Simulation summary

We ran r²SCAN on an O atom (bonded to 3 In and 1 Ga; to 2 In and 1 Ga without the defect; 2.34 Å from the defect) at an O vacancy holding two H (charge +2; as one H on metal and a hydroxyl; the missing O was bonded to 1 In and 3 Zn; nearest metals Zn at 1.7 Å, Zn at 2.2 Å, Zn at 2.2 Å, In at 2.5 Å and Zn at 3.0 Å) in amorphous In-Ga-Zn oxide (In:Ga:Zn = 2:1:3) (remark: not checked against measurements; a learned potential made the glass; without the cell's charged background, about 0.2 eV higher per unit of positive charge; with the core hole its sign may differ) and found that its ΔE$_{B}$(O 1s, initial state) with respect to the pristine-film O average is -0.27 eV and its initial-state O 1s core-level binding energy shift relative to the same atom in the defect-free structure is 0.19 eV. When a Mo atom (in ClMoO2; bonded to 2 O and Cl, and to 2 O of the surface) of the adsorbed product of the step O-H* + MoO2Cl2 → O-MoO2Cl* + HCl on hydroxyl-covered monoclinic ZrO$_{2}$(-111) with a bridging OH density of 4.5 × 10¹⁴ cm⁻² (at a coverage of 0.75/nm²) is calculated with r²SCAN on r²SCAN+rVV10 geometries (remark: the product may have lower forms), the Mo Bader charge (ground state) is 2.63 e. When antipolar orthorhombic (Pbca) HfO2 with Gd on 6.25% of the cation sites, Sc on 6.25% of the cation sites and compensating vacancies on 3.12% of the O sites (stress-free, one quasi-random Hf28Gd2Sc2O62 cell) is calculated with r²SCAN+rVV10 (remark: not checked against measurements), the total energy relative to the ferroelectric orthorhombic phase (Pca21) is -9.9 meV per formula unit. We ran LAK on r²SCAN geometries on a Zn atom (neighbours O at 1.95, 2.00, 2.02 and 2.12 Å; nearest metal Zn at 2.80 Å; 1.88 Å from the defect) at an O vacancy (charge +1; the missing O was bonded to 1 In, 1 Ga and 2 Zn; nearest metals Ga at 1.8 Å, Zn at 1.9 Å, In at 2.5 Å, Zn at 2.8 Å and Ga at 3.6 Å) in amorphous InGaZnO4 (cooled at 3 K/ps) (remark: a learned potential made the glass; it may ionize in a larger cell; this form is never the stable one in HSE06) and found that its s-projected atomic spin population (PAW sphere) is 0.008 electrons, its p spin population ρ$_{p}$ inside the atom's PAW sphere is 0.007 electrons and its l = 2 spin population in the atom's PAW augmentation sphere is 0.011 electrons. We ran HSE06 on O vacancy with 2 added H atoms near the amorphous Al$_{2}$O$_{3}$/amorphous InGaZn$_{4}$O$_{7}$ interface (at a depth of 0.7 Å in amorphous Al$_{2}$O$_{3}$ from interface 1) (remark: one site in one model; the passivant doesn't stay bonded at the defect) and found that its total spin magnetisation in charge state +4 is 0.00 Bohr magnetons. When the gas-phase reaction SnCl2(SMe2) → SnCl2 + Me2S is calculated with a collision-limit estimate on CCSD(T)//PBE0-D3(BJ) (remark: not checked against measurements), the log10 k$_{∞}$ (s⁻¹), upper bound, 200 °C is 9.1, the log10 k$_{∞}$ (s⁻¹), upper bound, 300 °C is 10.6 and the log10 k$_{∞}$ (s⁻¹), upper bound, 400 °C is 11.7. We ran r²SCAN + harmonic transition-state theory on nitrogen vacancy near the Al$_{2}$O$_{3}$/GaN(0001) interface (4.1 Å into the GaN from interface 1, the Ga face, (0001), of GaN against Al2O3, total charge +2, reaction: H in the N vacancy → the vacancy + H on a nearby anion) (remark: one path at one site in one model; the products have a lower arrangement; only H's modes are counted; no tunnelling; not checked against measurements) and found that its kinetic isotope effect on the reverse rate constant, k$_{H}$/k$_{D}$, at 125 °C is 4.2 and its kinetic isotope effect on the reverse rate constant, k$_{H}$/k$_{D}$, at 400 °C is 2.4. We ran transition-state theory on rev-vdW-DF2//r²SCAN+rVV10 on tetrakis(dimethylamido)molybdenum adsorbed on a full inhibitor layer of (dimethylamino)trimethylsilane (bound by SiMe3(NMe2) + H* → SiC3H9* + C2H7N; 2.7 per nm²), less one molecule per cell, on amorphous Al$_{2}$O$_{3}$ with 7.2×10¹⁴ OH/cm² (A = 1.11 nm² per cell) (remark: not checked against measurements; one patch of a glass that a learned potential made; the slab has a lower form; with estimated vibrations) and found that its molecular desorption activation energy from the local Arrhenius slope at 250 °C is 0.66 eV, its log10 of the molecular desorption rate constant in s⁻¹ at 150 °C is 10.8 and its log10 of the molecular desorption rate constant in s⁻¹ at 250 °C is 12.3.